Simulation summary

Calculations on O vacancy with added H near the amorphous SiO2/amorphous InGaZnO4 interface (model 2) (distance from interface 1 into the amorphous InGaZnO4: 1.2 Å) with r²SCAN (remark: one site in one model; not checked against measurements) yield an energy released on binding a free H atom, with the defect in charge state +1 both before and after of 3.41 eV. Calculations on a near-interface B–H complex (B on the Si site) in SiO2/Si(001) (depth in Si = 3.7 Å, relative to interface 1) with r²SCAN (remark: one site in one model; the passivant doesn't stay bonded at the defect; its depth differs with its charge; not checked against measurements) yield an energy released on binding a free H atom, with the defect in charge state -1 both before and after of 1.24 eV. With HISS, we obtain for N on O's site with added H near the interface of amorphous Al2O3 on amorphous InGaZn4O7 (6.4 Å into the amorphous InGaZn4O7 from interface 1) (remark: one site in one model; includes a wider rearrangement of the stack; not checked against measurements) an energy released on binding a free H atom, with the defect in charge state +2 both before and after of 3.82 eV, an energy released on binding a free H atom, with the defect in charge state +1 both before and after of 3.27 eV, an energy released on binding a free H atom, with the defect in charge state 0 both before and after of 4.80 eV, a binding energy with respect to atomic H (positive = exothermic binding) at EF = EV of amorphous InGaZn4O7 of 5.37 eV and a H binding energy with EF at the conduction band edge of a-InGaZn4O7 (free-atom reference, positive = bound) of 2.81 eV. Calculations on O vacancy with added H near the amorphous Al2O3/amorphous In3GaZn2O8 interface (distance from interface 2 into the amorphous In3GaZn2O8: 0.6 Å) with HSE (remark: one site in one model; not checked against measurements) yield an energy released on binding a free H atom, with the defect in charge state +1 both before and after of 3.42 eV. Calculations on an O vacancy with added H near the interface of amorphous HfO2 on amorphous InGaZn4O7 (0.9 Å into the amorphous InGaZn4O7 from interface 2) with HISS (remark: one site in one model; a nearby site is lower; a lower state of another sort isn't counted; a lower structure may be missing; the passivant doesn't stay bonded at the defect; includes a wider rearrangement of the stack; not checked against measurements) yield an energy released on binding a free H atom, with the defect in charge state +2 both before and after of 5.20 eV and an Eb(H) at EF = midgap of a-InGaZn4O7 (vs. free H atom, Eb > 0 means bound) of 5.20 eV. Calculations on substitutional nitrogen on the oxygen site with additional hydrogen in the vicinity of the amorphous Al2O3/bixbyite In2O3(001) interface (in bixbyite In2O3, 2.5 Å from interface 1) with HISS (remark: one site in one model; the passivant doesn't stay bonded at the defect; not checked against measurements) yield an energy released on binding a free H atom, with the defect in charge state +3 both before and after of 3.00 eV, an energy released on binding a free H atom, with the defect in charge state +2 both before and after of 2.95 eV and a binding energy with respect to free atomic hydrogen (positive if bound) for EF at the valence band edge of bixbyite-type In2O3 of 4.82 eV. Calculations on tin substituting for indium together with added hydrogen near the amorphous HfO2/amorphous In3GaZn2O8 interface (distance from interface 1 into the amorphous In3GaZn2O8: 1.5 Å) with HSE (remark: one site in one model; not checked against measurements) yield an energy released on binding a free H atom, with the defect in charge state +1 both before and after of 2.40 eV, a binding energy with respect to atomic H (positive = exothermic binding) at EF = EV of amorphous In3GaZn2O8 of 5.14 eV, an Eb(H) at EF = midgap of a-In3GaZn2O8 (vs. free H atom, Eb > 0 means bound) of 4.01 eV and a H binding energy with EF at the conduction band edge of a-In3GaZn2O8 (free-atom reference, positive = bound) of 2.87 eV. Calculations on O vacancy with added H near the amorphous HfO2/amorphous In2O3 interface (distance from interface 1 into the amorphous In2O3: 2.4 Å) with r²SCAN (remark: one site in one model; a lower structure may be missing; the passivant doesn't stay bonded at the defect; includes a wider rearrangement of the stack; not checked against measurements) yield a binding energy with respect to atomic H (positive = exothermic binding) at EF = EV of amorphous In2O3 of 4.33 eV, an Eb(H) at EF = midgap of a-In2O3 (vs. free H atom, Eb > 0 means bound) of 3.77 eV and a H binding energy with EF at the conduction band edge of a-In2O3 (free-atom reference, positive = bound) of 3.20 eV.